First-principles data

r²SCAN + T-matrix and Boltzmann transport gives a tungsten substitutional on carbon (WC) in 4H-silicon carbide (space group No. 186) (4H, W on the C(h) site, off-center (interstitial–vacancy-like), q = +3, 1 unpaired electron, 1×10²⁰ cm⁻³, no free-carrier scattering, direction-averaged) (remark: this method missed its lab check on dopants that give free carriers; the defect's scattering is probably a little low; leaves out scattering by the defect's spin or reorientation) a lattice thermal conductivity at 200 K of 120 W/(m K), a lattice thermal conductivity at 400 K of 70.5 W/(m K) and a lattice thermal conductivity at 600 K of 54.6 W/(m K).